Computed values

DFT-PBEsol run on delafossite silver aluminium oxide [No. 166], at a pressure of 3 GPa (remark: doubtful: the k-mesh, or the interpolation on it, may be too coarse) finished: thermal expansion coefficient along the c axis at 300 K = 2.785 10⁻⁶/K